Mg3TeSe2 [Cc], (010)-oriented surface by r²SCAN+rVV10 → ionization potential 6.35 eV
Mg6GeN2Se [Fm-3m], (110)-oriented surface by r2SCAN → ionization potential 3.23 eV
FeTaTe3 [P21/m], (100)-oriented surface by r²SCAN+rVV10 → ionization potential 4.73 eV
MgAl3SiP5 [C222], (011) surface by r²SCAN+rVV10 → ionization potential 5.65 eV
HfO2 [Pa-3], (111)-oriented surface by r2SCAN → ionization potential 7.56 eV
Bi6TeO12 [R-3], (11-20)-oriented surface by r2SCAN → ionization potential 5.26 eV
PtS [P42/m], (121)-oriented surface by r2SCAN → ionization potential 5.61 eV
AgGeSbSe3 [Cc], (010)-oriented surface by r2SCAN → ionization potential 5.30 eV
LaCoO3 [R-3c], (11-20)-oriented surface, without spin polarization by r2SCAN → ionization potential 5.16 eV
ZnAl2Te4 [Pc], (010) surface by r2SCAN → ionization potential 5.44 eV
CaGd2ThAs4 [I4/mmm], (100)-oriented surface by r2SCAN → ionization potential 4.12 eV
GeS2 [P42/nmc], (001)-oriented surface by r²SCAN+rVV10 → ionization potential 6.28 eV
RbBiF4 [Ama2], (010) surface by r2SCAN → ionization potential 6.70 eV
Li3LaTi2Nb2O12 [Pn-3], (100)-oriented surface by r2SCAN → ionization potential 5.86 eV
LiGeN [R3m], (11-20)-oriented surface by r²SCAN+rVV10 → ionization potential 4.73 eV
TbY3O6 [Ia-3], (111)-oriented surface by r2SCAN (remark: 4f levels left out) → ionization potential 5.65 eV